{"compound": "Te3Se (110)", "space_group": "C2/m", "method": "r2SCAN+rVV10", "work function [eV]": 4.89}
{"compound": "TaPt3", "space_group": "Pmmn", "method": "a learned potential, Reuss's bound at 300 K, on a structure that the potential relaxed and DFT didn't", "Reuss bulk modulus at 300 K by a learned potential [GPa]": 280.4}
{"compound": "HgPdTeO6", "space_group": "P-31c", "method": "r2SCAN+rVV10", "net magnetic moment [μB per atom]": 0.00}
{"compound": "GaSe2 (-122)", "space_group": "P-1", "method": "r2SCAN+rVV10", "surface energy [J/m²]": 0.27}
{"compound": "K2Sr3I8", "space_group": "C2/m", "method": "GW (G0W0@r2SCAN)", "calculated band gap [eV]": 6.69}
{"compound": "Li2AgF3", "space_group": "P-3m1", "method": "HSE06", "calculated band gap [eV]": 3.95}
{"compound": "AgAl5S8", "space_group": "F-43m", "method": "G0W0@r2SCAN, before the exciton", "calculated band gap by G0W0, before the exciton [eV]": 2.87}
{"compound": "Mg4FeO5", "space_group": "C2/m", "method": "r2SCAN+U", "largest atomic moment [μB]": 3.41, "magnetisation [T]": 0.00, "lead of parallel spins over the best other order [meV per magnetic atom]": -3}